Simulation summary

Calculations on an O atom (bonded to 1 In and 2 Ga; 3.50 Å from the defect) at interstitial H (charge -1; as H on metal; nearest metals Ga at 1.6 Å, Ga at 2.5 Å, In at 2.7 Å, Ga at 3.2 Å and Ga at 3.8 Å) in low-density amorphous InGaZnO4 (5.24 g/cm³) with LAK on r2SCAN geometries (remark: such values missed their lab check; a learned potential made the glass; usually not the lowest form at this charge) yield a ¹⁷O NMR quadrupolar coupling parameter C_Q of 4.74 MHz.